Computed values

## Cu2CoAl [P3m1], on the lattice of Ir2CoAl
DFT-PBEsol results
resistivity times mean free path, ρλ (mean over directions): 11.52 10⁻¹⁶ Ω m²
resistivity times mean free path, ρλ (in the basal plane): 11.60 10⁻¹⁶ Ω m²
resistivity times mean free path, ρλ (along c): 11.37 10⁻¹⁶ Ω m²

## CsCl-type RhAl, using the FeRh cell parameters
DFT-PBEsol results
resistivity times mean free path, ρλ (mean over directions): 16.84 10⁻¹⁶ Ω m²
Poisson's ratio (Hill average): 0.302
longitudinal speed of sound in a polycrystal: 6.514 km/s
transverse speed of sound in a polycrystal: 3.472 km/s
elastic Debye temperature: 489.1 K

## tetragonal Al2RhNi [P4/mmm, #123]
DFT-PBEsol results
resistivity times mean free path, ρλ (mean over directions): 11.19 10⁻¹⁶ Ω m²
resistivity times mean free path, ρλ (in the basal plane): 11.81 10⁻¹⁶ Ω m²
resistivity times mean free path, ρλ (along c): 10.12 10⁻¹⁶ Ω m²
Poisson's ratio (Hill average): 0.304
longitudinal speed of sound in a polycrystal: 6.521 km/s
transverse speed of sound in a polycrystal: 3.460 km/s

## tetragonal NbTiB2 [P4/mmm, #123]
DFT-PBE results
resistivity times mean free path, ρλ (mean over directions): 9.254 10⁻¹⁶ Ω m²
resistivity times mean free path, ρλ (in the basal plane): 9.307 10⁻¹⁶ Ω m²
resistivity times mean free path, ρλ (along c): 9.149 10⁻¹⁶ Ω m²
Poisson's ratio (Hill average): 0.248
longitudinal speed of sound in a polycrystal: 8.098 km/s
transverse speed of sound in a polycrystal: 4.688 km/s

## tetragonal Al2CoRu [P4/mmm, #123]
DFT-PBE results
resistivity times mean free path, ρλ (mean over directions): 9.972 10⁻¹⁶ Ω m²
resistivity times mean free path, ρλ (in the basal plane): 9.621 10⁻¹⁶ Ω m²
resistivity times mean free path, ρλ (along c): 10.76 10⁻¹⁶ Ω m²
Poisson's ratio (Hill average): 0.257
longitudinal speed of sound in a polycrystal: 6.903 km/s
transverse speed of sound in a polycrystal: 3.950 km/s

## NiCu3Al [R3m]
DFT-PBE results
resistivity times mean free path, ρλ (mean over directions): 8.813 10⁻¹⁶ Ω m²
resistivity times mean free path, ρλ (in the basal plane): 7.781 10⁻¹⁶ Ω m²
resistivity times mean free path, ρλ (along c): 11.99 10⁻¹⁶ Ω m²

## NbC [P-6m2]
DFT-PBEsol results
resistivity times mean free path, ρλ (mean over directions): 6.970 10⁻¹⁶ Ω m²
resistivity times mean free path, ρλ (in the basal plane): 6.539 10⁻¹⁶ Ω m²
resistivity times mean free path, ρλ (along c): 8.028 10⁻¹⁶ Ω m²
Poisson's ratio (Hill average): 0.336
longitudinal speed of sound in a polycrystal: 7.467 km/s
transverse speed of sound in a polycrystal: 3.709 km/s
experimental value: NbC (cubic, Fm-3m): Poisson's ratio = 0.22 (293 K)

## tetragonal Co4Ir [I4/mmm, #139]
DFT-PBEsol results
resistivity times mean free path, ρλ (mean over directions): 5.641 10⁻¹⁶ Ω m²
resistivity times mean free path, ρλ (in the basal plane): 4.990 10⁻¹⁶ Ω m²
resistivity times mean free path, ρλ (along c): 7.633 10⁻¹⁶ Ω m²

## TaIrCo2 [P4/mmm]
DFT-PBEsol results
resistivity times mean free path, ρλ (mean over directions): 9.883 10⁻¹⁶ Ω m²
resistivity times mean free path, ρλ (in the basal plane): 10.81 10⁻¹⁶ Ω m²
resistivity times mean free path, ρλ (along c): 8.434 10⁻¹⁶ Ω m²
Poisson's ratio (Hill average): 0.267
longitudinal speed of sound in a polycrystal: 5.685 km/s
transverse speed of sound in a polycrystal: 3.207 km/s

## hexagonal PdCo2Fe [P-6m2, #187]
DFT-PBEsol results
resistivity times mean free path, ρλ (mean over directions): 8.400 10⁻¹⁶ Ω m²
resistivity times mean free path, ρλ (in the basal plane): 7.587 10⁻¹⁶ Ω m²
resistivity times mean free path, ρλ (along c): 10.70 10⁻¹⁶ Ω m²

## rhombohedral MoTiN [R3m, #160]
DFT-PBE results
resistivity times mean free path, ρλ (mean over directions): 11.51 10⁻¹⁶ Ω m²
resistivity times mean free path, ρλ (in the basal plane): 11.61 10⁻¹⁶ Ω m²
resistivity times mean free path, ρλ (along c): 11.33 10⁻¹⁶ Ω m²
Poisson's ratio (Hill average): 0.381

## L12 Pd3Ti
DFT-PBE results
resistivity times mean free path, ρλ (mean over directions): 31.49 10⁻¹⁶ Ω m²
Poisson's ratio (Hill average): 0.287
longitudinal speed of sound in a polycrystal: 5.445 km/s
transverse speed of sound in a polycrystal: 2.974 km/s
elastic Debye temperature: 399.5 K

## tetragonal CoRuSi2 [P4/mmm, #123]
DFT-PBEsol results
resistivity times mean free path, ρλ (mean over directions): 12.40 10⁻¹⁶ Ω m²
resistivity times mean free path, ρλ (in the basal plane): 9.889 10⁻¹⁶ Ω m²
resistivity times mean free path, ρλ (along c): 25.26 10⁻¹⁶ Ω m²
Poisson's ratio (Hill average): 0.343
longitudinal speed of sound in a polycrystal: 6.923 km/s
transverse speed of sound in a polycrystal: 3.388 km/s

## cubic AlCu2Ru [Fm-3m, #225]
DFT-PBEsol results
resistivity times mean free path, ρλ (mean over directions): 9.760 10⁻¹⁶ Ω m²

## rhombohedral MoWCrC2 [R3m, #160], using the TiWMoC2 cell parameters
DFT-PBE results
resistivity times mean free path, ρλ (mean over directions): 10.69 10⁻¹⁶ Ω m²
resistivity times mean free path, ρλ (in the basal plane): 8.355 10⁻¹⁶ Ω m²
resistivity times mean free path, ρλ (along c): 24.24 10⁻¹⁶ Ω m²

## tetragonal Au4Cr [I4/m, #87], using the TiAu4 cell parameters
DFT-PBE results
resistivity times mean free path, ρλ (mean over directions): 11.03 10⁻¹⁶ Ω m²
resistivity times mean free path, ρλ (in the basal plane): 10.88 10⁻¹⁶ Ω m²
resistivity times mean free path, ρλ (along c): 11.34 10⁻¹⁶ Ω m²